We ran DFT-r2SCAN on Si3Ge (P-4m2) with a substitutional As concentration of 1.9×10²⁰/cm³ (1.56% of Ge lattice sites) (ordered alloy, periodic array of neutral dopants, at the undoped r2SCAN lattice) (remark: not checked against measurements) and found that its (EF − E_CBM)_SOC − (EF − E_CBM)_noSOC for the rigid-band pristine host with the same number of electrons is 0.000 eV.
When In2O3 (Ia-3) doped on In sites at an atomic ratio Mo/(Mo + In) = 6.25% (1.9×10²¹ cm⁻³) (periodic array of neutral dopants, site beside 6 O, at the undoped r2SCAN lattice, site symmetry -3) is calculated with DFT-r2SCAN (remark: not checked against measurements; another form is close in energy, and other methods may prefer it; dopant states pin the Fermi level, so the carrier count is an estimate), the (EF − E_CBM)_SOC − (EF − E_CBM)_noSOC for the rigid-band pristine host with the same number of electrons is -0.001 eV.
When Si (Fd-3m) with In on 1.85% of the Si sites (9.2×10²⁰ cm⁻³) (periodic array of neutral dopants, at the undoped r2SCAN lattice) is calculated with DFT-r2SCAN (remark: not checked against measurements), the change in Fermi level penetration into the valence band caused by the spin–orbit interaction (undoped host, rigid-band model, matched hole concentration) is 0.015 eV.
We ran DFT-r2SCAN on In2O3 (Ia-3) doped on In sites at an atomic ratio Ge/(Ge + In) = 6.25% (1.9×10²¹ cm⁻³) (periodic array of neutral dopants, site beside 6 O, at the undoped r2SCAN lattice, site symmetry -3) (remark: not checked against measurements; another form is close in energy, and other methods may prefer it) and found that its (EF − E_CBM)_SOC − (EF − E_CBM)_noSOC for the rigid-band pristine host with the same number of electrons is -0.002 eV.